Calculated properties

[r²SCAN] ZnBiCl4 [P4/nnc], neutral vacant bismuth site: vacancy-induced change in total magnetic moment = 1 μ_B
[r²SCAN] Mo9Se11 [P63/m], neutral vacant selenium site: vacancy-induced change in total magnetic moment = 0.00 μ_B
[r2SCAN+U] Ti3Cu2La2SrBa2O15 [Pma2], neutral vacant oxygen site: vacancy-induced change in total magnetic moment = 0.22 μ_B
[r²SCAN] Si15O8N14 [Pc], neutral vacant nitrogen site: vacancy-induced change in total magnetic moment = 1 μ_B